Simulation summary

HSE12 predicts that a germanium atom occupying a tellurium lattice site in rhombohedral Sb2Se2Te (R3m, rhombohedral) (on 1 of 7 sublattice sites) has a calculated widest band gap in the vicinity of the Fermi level of 0.291 eV and a calculated E_LUMO − E_HOMO of 0.196 eV.
GW (G0W0@r2SCAN) predicts that Co2MoSi3 (R3m) has a calculated widest band gap in the vicinity of the Fermi level of 0.560 eV and a calculated E_LUMO − E_HOMO of 0.560 eV.